With RPBE on rescaled r2SCAN geometries, we obtain for (111) cleavage through a layer of substitutional Si on Rh sites in Rh [Fm3̄m, cubic] (4.0 Si per nm² or 1 per 4 primitive cells of the plane, neutral cell, cut between atomic planes 2.19 Å apart) (remark: the same calculation in r2SCAN missed its lab check) a change in relaxed work of separation per Si atom (bulk-to-surface segregation energy, negative if embrittling) of -0.39 eV and a relative change in relaxed work of separation with respect to the pure crystal of -6.7 %. Calculations on an In atom (bonded to 6 O; 2.46 Å from the defect) at an O vacancy holding one H (charge -1; as H on metal; the missing O was bonded to 2 In and 2 Zn; nearest metals Zn at 1.8 Å, Zn at 1.9 Å, In at 2.1 Å, In at 2.5 Å and Zn at 3.6 Å) in amorphous In-Ga-Zn-O (In:Ga:Zn = 4:2:3) with DFT (r2SCAN) (remark: not checked against measurements; a learned potential made the glass; it may ionize in a larger cell; metals trap two of the electrons, and in HSE06 such forms are almost never as stable as charge +1; without the cell's charged background, about 0.2 eV higher per unit of positive charge; with the core hole its sign may differ) yield an In 1s binding energy shift in the initial-state approximation, relative to the In mean in the pristine film of 0.32 eV and an initial-state contribution to the In 1s binding energy shift, referenced to the same atom with no defect present of 0.21 eV. Calculations on fcc Ir(111) / ≈15 Å melt-quenched a-TaN / fcc Ir(111) (the lowest in energy of 3 small samples, listed from the bottom up, close-packed rows parallel, the two leads twinned) with r2SCAN + Landauer transport (remark: this method missed its lab check on sharp joins of pure metals; a learned potential made the glass) yield a specific resistance (resistance × area) of 6.50 fΩ m², a mean probability of electron backscattering at the interface of 92.5 % and a Landauer conductance per unit cross-sectional area of 0.1424 ×10¹⁵ S/m². With scalar-relativistic r2SCAN, we obtain for a pair of neutral Sc and Se atoms in vacuum (lowest electronic state found) an E(HOMO) at a distance of 2 Å of -4.21 eV.